Computed values

Compound & Symmetry & Method & Remark & ω$_{max}$(Γ) [cm^-1] \\
\hline
CdZnSSe & P3m1 & Stillinger-Weber (force field) & without LO-TO splitting & 425 \\